When the (0001) surface of C40 tantalum digermanide (9.0 Å film) is calculated with r²SCAN, the mean distance to the nearest neighbour is 2.581 Å, the distance between the film's outermost nuclei is 7.169 Å and the shortest distance between two atoms is 2.550 Å. We ran r²SCAN on the (110) surface of Ta5Mo3 (P4/mmm) (6.8 Å film) and found that its mean distance to the nearest neighbour is 2.714 Å, its distance between the film's outermost nuclei is 4.490 Å and its shortest distance between two atoms is 2.690 Å. When a (100) film of MnPd2Ga (about 8 Å thick ({110} on the underlying tetragonal axes), with In for the outermost Ga) is calculated with GGA-PBEsol, the mean distance to the nearest neighbour is 2.642 Å, the height between the outermost atoms is 6.603 Å and the distance from a replaced site to the nearest atom of the rest of the film is 2.733 Å. We ran r²SCAN on the (110) surface of orthorhombic intermetallic NbPt₂ (Immm) (11.4 Å film) and found that its mean distance to the nearest neighbour is 2.714 Å, its distance between the film's outermost nuclei is 9.106 Å and its shortest distance between two atoms is 2.691 Å. When the (101) surface of tetragonal intermetallic Nb₂Pt (I4/mcm) (10.0 Å film) is calculated with r²SCAN, the mean distance to the nearest neighbour is 2.645 Å, the distance between the film's outermost nuclei is 8.430 Å and the shortest distance between two atoms is 2.586 Å. When the (010) surface of InGa3N2Sb2 (Cm) (9.5 Å film) is calculated with r²SCAN, the mean distance to the nearest neighbour is 2.138 Å, the distance between the film's outermost nuclei is 8.880 Å and the shortest distance between two atoms is 1.856 Å. We ran r²SCAN on the (001) surface of tetragonal intermetallic HfIn₂ (I4₁/amd) (6.7 Å film) and found that its mean distance to the nearest neighbour is 3.049 Å, its distance between the film's outermost nuclei is 5.096 Å and its shortest distance between two atoms is 3.002 Å. When the (100) surface of anti-K2NiF4-type K₄OBr₂ (5.1 Å film) is calculated with HSE, the mean distance to the nearest neighbour is 2.753 Å, the distance between the film's outermost nuclei is 3.059 Å and the shortest distance between two atoms is 2.481 Å. When the (100) surface of monoclinic intermetallic Y₂Rh₂Zn (C2/c) (4.8 Å film) is calculated with r²SCAN, the mean distance to the nearest neighbour is 2.548 Å, the distance between the film's outermost nuclei is 2.884 Å and the shortest distance between two atoms is 2.520 Å. We ran r²SCAN on the (001) surface of cubic Nb₄GeSe₈ (F4̄3m) (10.4 Å film) and found that its mean distance to the nearest neighbour is 2.473 Å, its distance between the film's outermost nuclei is 8.302 Å and its shortest distance between two atoms is 2.431 Å. We ran r²SCAN on the (100) surface of CaScTiPt2 (I-4m2) (10.9 Å film) and found that its mean distance to the nearest neighbour is 2.672 Å, its distance between the film's outermost nuclei is 8.997 Å and its shortest distance between two atoms is 2.451 Å. When the (110) surface of tetragonal yttrium neptunium antimonide (YNpSb₂) (P4/mmm) (6.1 Å film) is calculated with GGA-PBEsol, the mean distance to the nearest neighbour is 3.056 Å, the distance between the film's outermost nuclei is 3.581 Å and the shortest distance between two atoms is 3.050 Å. We ran r²SCAN on the (001) surface of monoclinic intermetallic Pt₂Au₃Ag₂ (C2/m) (17.0 Å film) and found that its mean distance to the nearest neighbour is 2.792 Å, its distance between the film's outermost nuclei is 15.54 Å and its shortest distance between two atoms is 2.747 Å. We ran r²SCAN on the (100) surface of orthorhombic intermetallic CrRu₃ (Imm2) (8.0 Å film) and found that its mean distance to the nearest neighbour is 2.417 Å. We ran r²SCAN on the (110) surface of tetragonal intermetallic Ta₅W₄Pt (P4/mmm) (4.6 Å film) and found that its mean distance to the nearest neighbour is 2.631 Å, its distance between the film's outermost nuclei is 2.200 Å and its shortest distance between two atoms is 2.603 Å. When the (110) surface of full-Heusler FeCo₂Ga (8.0 Å film) is calculated with GGA-PBEsol, the mean distance to the nearest neighbour is 2.379 Å, the distance between the film's outermost nuclei is 6.343 Å and the shortest distance between two atoms is 2.351 Å.